- ScTi2InC (P4/mmm): HISS+SOC average volume per atom 15.9 A^3/atom
- KO2Cl (C2/c, monoclinic): MACE-MPA-0 (machine-learned potential) formation energy -0.89 eV/atom
- V2S3 (R-3c, rhombohedral), 4 GPa: PET-MAD-S 1.6 (machine-learned potential) average volume per atom 15.1 A^3/atom
- Sc4C2SbTe (P-6m2): r²SCAN electronic DOS in a window of about ±0.2 eV centered on the Fermi energy 0.285 states/eV per atom
- ordered Cd0.2Zn0.8Te (P3m1, trigonal): PBEsol computed lowest direct bandgap 0.874 eV
- YScSeS (Pm): MACE-MPA-0 (machine-learned potential) average volume per atom 21.3 A^3/atom
- Hf2ZrSnSe2S6 (Cm, monoclinic): SOGGA electronic DOS in a window of about ±0.4 eV centered on the Fermi energy 0.188 states/eV per atom
- Cu2Te2S (C2/m, monoclinic), biaxial ε∥ = -1.5%, (001) plane: r²SCAN average volume per atom 22.4 A^3/atom
- Pt8Pd (I4/mmm): EAM (force field) elastic stiffness coefficient c44 78.87 GPa, ν (Hill average) 0.396, isotropic aggregate VP 4.237 km/s, aggregate shear-wave velocity VS 1.759 km/s, Debye temperature from elastic wave velocities 240.3 K
- zinc-blende AlAs, biaxial ε∥ = +0.75%, (110) plane: HISS computed band gap 2.33 eV; vs lab value: unstrained AlAs (F-43m): band gap = 2.17 eV (298 K)
- sulvanite-type Cu3VTe4: vdW-DF formation energy -0.15 eV/atom
- KNa2TlBrCl3 (Pm, monoclinic): PBEsol low-frequency dielectric constant 9.1
- Mg2HgI6 (C2/m): rVV10 formation energy -1.11 eV/atom
- HfMo3C2N2 (P-3m1): RPA@r2SCAN (remark: doubtful: it includes the strain energy of another functional's geometry) formation energy -0.36 eV/atom
- Ta2W2Cu (I4/mmm, tetragonal): SOGGA11 average volume per atom 16.5 A^3/atom
- InAl2P3 (Immm, orthorhombic), with the lattice vectors of GaAl2P3: HSE03 (remark: without LO-TO splitting) ω_max(Γ) 376 cm-1
- LiIO3 (P63, hexagonal), (0001) biaxial strain, ε∥ = +1.6%, ε⊥ = 0: SCAN+rVV10 (remark: doubtful: the cell isn't fully relaxed) computed lowest direct bandgap 4.136 eV
- ScAlPAs (R3m), +1% biaxial strain in the (11-20) plane: MS-B86bl computed band gap 1.13 eV
- Al4Ge (I4/m, tetragonal): PBEsol electronic DOS in a window of about ±0.2 eV centered on the Fermi energy 0.398 states/eV per atom
- IrCo4 (I4/m, tetragonal): r²SCAN lowest optical phonon frequency at Γ (imaginary shown as negative) 156.2 cm-1
- CaTiF6 (Fm-3m, cubic): LDA low-frequency dielectric constant 6.2
- Sn2SiC (P3m1), +1% uniaxial strain along [0001]: LDA lowest optical phonon frequency at Γ (imaginary shown as negative) 63.34 cm-1
- Be2Si2P3Sb (C2, monoclinic): r²SCAN (remark: doubtful) low-frequency dielectric constant 10.9
- CsRbNa2S2 (P4mm): M06-SX computed lowest direct bandgap 3.365 eV, hole effective mass (harmonic mean over directions) 1.217 m_0